formula, space group, system, method, calculated Eg [eV]
HfZrGa2, I-4m2, "(100) surface, 9.6 Å film", MGGAC, 0.00